Simulation summary

compound	case	theory	remark	result
elementary step CH3CCH2* + * → CH3CCH* + H* on Mo(110)	-	rev-vdW-DF2	not checked against measurements	reaction energy at infinite separation of the adsorbed species -1.18 eV
a-Si3N4 with an areal density of 4.3 per nm² for NH2 and 4.3 per nm² for NH	reaction N-H* + Ru(PhEt)(Et-chd) → N-Ru(PhEt)(Et-chd·H)* (Ru(PhEt)(Et-chd) = (1-ethyl-1,4-cyclohexadiene)(ethylbenzene)ruthenium), slab cell with a surface area of 1.16 nm²	ωB97M-V//r2SCAN+rVV10	not checked against measurements; its edge-sharing tetrahedra may be unusually reactive; one patch of a glass that a learned potential made; the path runs on past a lower product; the slab has a lower form	ΔE_rxn (separated reactants → adsorbed products) 0.87 eV